{"formula": "La2TbAg", "sg": "I4/mmm", "xc": "DFT (r2SCAN)", "volume [Å³ per atom]": 30.9}
{"formula": "BeZn2Se2Te", "sg": "P3m1, No. 156", "case": "under biaxial strain of +2.25% in the (10-10) plane, other dimensions fixed", "xc": "hybrid DFT (HSE06)", "CBM effective mass [m0]": 0.15}